Simulation summary

With revPBE, we obtain for HfSi3O8 (No. 10) (on the lattice of GeSi3O8) an electron band mass of 0.82 mₑ.
With rev-vdW-DF2, we obtain for Pb4SSe3 (No. 6) (at 2 GPa) (remark: doubtful) an electron band mass of 0.17 mₑ.
Calculations on the lead calcium oxide PbCaO2 (No. 187) with PBEsol yield an electron band mass of 1.04 mₑ.
With PBE, we obtain for Be2YN2Cl (No. 187) (+0.8% biaxial strain in the (0001) plane) an electron band mass of 1.07 mₑ.
Calculations on cubic Cs3Sb with PBE yield an electron band mass of 0.17 mₑ.
Calculations on Ca2BiBr (P-6m2) with PBE yield an electron band mass of 0.10 mₑ.
With PBE, we obtain for the hafnium zirconium oxide Hf2ZrO6 (No. 164) (on the lattice of Hf2TiO6) an electron band mass of 0.85 mₑ.
Calculations on Zn2SeTe (No. 156) with GLLB-SC yield an electron band mass of 0.12 mₑ.
Calculations on cubic perovskite CaZrO3 with MS2 yield an electron band mass of 0.52 mₑ.
With GFN1-xTB (tight binding), we obtain for beta-Si3N4 (+1.5% shear strain between [11-20] and [1-100]) an electron band mass of 1.27 mₑ. As measured, Si3N4 (amorphous) has an electron mass of 0.5 m_e (film, approximate value).
With PBEsol, we obtain for Li5SbO5 (No. 12) (-1.5% uniaxial strain along [001]) an electron band mass of 0.54 mₑ.
With PBEsol, we obtain for Zn5S3Se2 (R3m) (+4.5% shear strain between [11-20] and [1-100]) an electron band mass of 0.14 mₑ.